Simulation summary

* Mo3 cluster on Cu(100), energetically preferred flat adsorption geometry: r2SCAN+rVV10 shortest Mo-Mo distance in the cluster 2.26 Å, nearest-neighbor distance to a surface Cu atom 2.49 Å, Bader charge transfer from the cluster to the support (positive when the cluster loses electrons) 0.76 e, m_s of the cluster (Hirshfeld, net) 0.0 μ_B, adhesion energy relative to the free cluster frozen in its supported geometry (positive = bound) 7.80 eV